crystal  symmetry  theory  remark  result  experimental value
NaMgCrF6  P-31c  r2SCAN+U  -  Cr–F nearest-neighbor distance 1.92 Å; Mg–F nearest-neighbor distance 1.99 Å; Na–F nearest-neighbor distance 2.32 Å  -
U2YPmP4  P2/m, #10  r²SCAN  -  volume per atom 23 Å³ per atom  -
Na6Si2Se7  C2/c, #15  r2SCAN+rVV10  -  ΔE_hull 1 meV/atom; crystal binding energy relative to isolated atoms 3.44 eV per atom; crystallographic density Dx 3.29 g/cm3  Na6Si2Se7 (monoclinic): density 3.24 g/cm³
Mo7Ta  Pmmm, #47  r²SCAN  -  reflectivity at 450 nm 59 %; reflectivity at 550 nm 58 %; reflectivity at 633 nm 59 %; reflectivity at 650 nm 60 %  -
ScZr2Zn  Cm  r²SCAN  -  Zn NQCC (absolute value) 7.44 MHz; Zn NQR frequency ν_NQR (highest line) 2.15 MHz  -
V2EuSr2O8  R-3m, #166  r²SCAN  -  electric field gradient (EFG) Vzz at strontium nuclei -11.0 ×10²¹ V/m²; EFG asymmetry (Sr) 0.00; Sr NQCC (absolute value) 80.8 MHz; Sr NQR frequency ν_NQR (highest line) 13.5 MHz; electric field gradient (EFG) Vzz at europium nuclei -25.5 ×10²¹ V/m²; EFG asymmetry (Eu) 0.00  -
CeKSiSe4  P21, #4  r2SCAN+rVV10  -  average Bader volume per K atom 22.1 Å3; average Bader volume per Ce atom 21.2 Å3; average Bader volume per Si atom 7.8 Å3; average Bader volume per Se atom 37.1 Å3  -
C15H11AsOS2  Cc, #9  r2SCAN+rVV10  -  As 4p orbital occupancy per atom 2.7; occupied As 4p band centre relative to the VBM -2.94 eV; O 2p orbital occupancy per atom 4.2; occupied O 2p band centre relative to the VBM -4.98 eV; S 3p orbital occupancy per atom 3.7; occupied S 3p band centre relative to the VBM -3.83 eV  -
Pd2Mg5Sr  Immm, #71  r²SCAN  -  width of the hyperbolic frequency range 0.00 eV; mean interband ε″ (800–2500 nm) 39  -
W3Ta  Immm, #71  r²SCAN  -  average Bader volume per Ta atom 14.1 Å3; average Bader volume per W atom 17.1 Å3  -
Y2Ru5Al9  I4/mmm  r²SCAN  -  E_f -0.7 eV per atom  -
SrCrNpO6  P-31c  r²SCAN  -  volume per atom 14 Å³ per atom  -
C7H3FIN  P-1, #2  r2SCAN+rVV10  -  C 2p orbital occupancy per atom 2.6; occupied C 2p band centre relative to the VBM -4.88 eV; H 1s orbital occupancy per atom 0.7; occupied H 1s band centre relative to the VBM -5.66 eV; N 2p orbital occupancy per atom 3.5; occupied N 2p band centre relative to the VBM -3.32 eV  -
CrFeO4F  C2/c, #15  r2SCAN+U  -  Cr–O nearest-neighbor distance 1.64 Å; Fe–F nearest-neighbor distance 1.95 Å  -
TcSrO3  Imma, #74  r²SCAN  -  electron DOS effective mass 2.7 m0; effective conduction band density of states (300 K) 1.1e+20 cm^-3; CB1–CB2 separation within the CBM spin channel 0.17 eV; mh 2.1 m0; m*_DOS,h 6.1 m0; effective density of states in the valence band at 300 K 3.8e+20 cm^-3  -
Cs3NdSb2O6  P-3m1  r²SCAN  4f levels left out  ΔE_hull 0.0 meV/atom; crystallographic density Dx 5.28 g/cm3; formation enthalpy with spin-orbit coupling -2.097 eV per atom  -
Na2Cr2NpS6  C2/m  r²SCAN  -  mean Bader charge on sodium atoms 0.87 e; mean Bader charge on chromium atoms 1.41 e; mean Bader charge on neptunium atoms 2.01 e; mean Bader charge on sulfur atoms -1.09 e  -
Sn3Ti5Si  P63/mcm, #193  r²SCAN  -  electronic density of states at the Fermi level N(EF) 0.65 per eV per atom  -
Pd13Te3  Fd-3m, #227  r²SCAN  -  ε2^inter(0.5 eV) 105; ε2^inter(0.75 eV) 50; ε2^inter(1 eV) 28; ε2^inter(1.25 eV) 27; ε2^inter(1.5 eV) 20; ε2^inter(2 eV) 16  -
CuErAs2  P4/nmm, #129  r²SCAN  -  crystallographic density Dx 8.66 g/cm3  -
N2H7VO5P  P21, #4  r2SCAN+U+rVV10  -  electron DOS effective mass 14 m0; effective conduction band density of states (300 K) 1.3e+21 cm^-3; CB1–CB2 separation within the CBM spin channel 0.00 eV; energy separation to the opposite-spin conduction band minimum 0.72 eV; mh 29 m0; m*_DOS,h 14 m0  -
Au3BaSi  P4/nmm, #129  r²SCAN  -  E_f -0.6 eV per atom  -
Ti2Cr4Ga3C3  C2/c  r²SCAN  -  3d-projected local density of states at the Fermi level per eV per titanium atom 0.55; 3d-projected local density of states at the Fermi level per eV per chromium atom 0.70; 4s-projected local density of states at the Fermi level per eV per gallium atom 0.024; 4p-projected local density of states at the Fermi level per eV per gallium atom 0.17; 2p-projected local density of states at the Fermi level per eV per carbon atom 0.069  -
RhBa3KO6  R-3c, #167  r2SCAN shifted to the HSE06 gap  -  long-wavelength index of refraction 2.50; high-frequency relative permittivity 6.25; real part of the complex refractive index at 589 nm 2.21; optical birefringence (λ → ∞) 0.224; birefringence at a wavelength of 589 nm 0.310; energy at which direct absorption first reaches 1 per micrometre 1.33 eV  -
cubic nickel diphosphide  Pa-3, #205  r²SCAN  -  electric field gradient (EFG) Vzz at nickel nuclei -2.92 ×10²¹ V/m²; EFG asymmetry (Ni) 0.00; Ni NQCC (absolute value) 11.5 MHz; Ni NQR frequency ν_NQR (highest line) 5.73 MHz; electric field gradient (EFG) Vzz at phosphorus nuclei 2.21 ×10²¹ V/m²; EFG asymmetry (P) 0.00  -
PtThLi  P4/nmm, #129  r²SCAN  -  6d-projected local density of states at the Fermi level per eV per thorium atom 0.51; 5f-projected local density of states at the Fermi level per eV per thorium atom 0.23; 5d-projected local density of states at the Fermi level per eV per platinum atom 0.054  -
FrSeO2F  P21/m  r2SCAN shifted to the HSE06 gap  -  index of refraction at 589 nm for light polarized 23° from the c-axis 1.57; refractive index for 589 nm light polarised at an angle of 39° to the a-axis 1.65; refractive index at 589 nm for light polarized along b 1.73  -
CaFe4P4O16  P1, #1  r2SCAN+U  -  stiffness matrix element C45 -6.3 GPa; stiffness matrix element C46 -1.0 GPa; stiffness matrix element C56 -3.2 GPa  -
SmPmK2Se4  P2/m, #10  r2SCAN+rVV10 shifted to the HSE06 gap  4f levels left out  calculated absorption onset relative to the band gap 0.63 eV; energy at which direct absorption first reaches 10 per micrometre 3.38 eV; coefficient of direct absorption for 589 nm light 0.00 per μm; theoretical maximum power conversion efficiency of a 0.5 μm thick solar cell from direct absorption 2.0 %  -
C14H26Cl8Cu2N4O2  P-1, #2  HSE06  -  maximum absolute local magnetic moment on Cu (atomic-sphere integration) 0.71 μ_B  -
HgAsP  Cm, #8  r2SCAN+rVV10  -  L* (CIELAB colour) 71; colour parameter a* 0.00; b* value -2; C*ab 2  -
InSr2O3Br  P4/nmm, #129  r2SCAN+rVV10  -  energy offset between the first and second valence bands 0.00 eV  -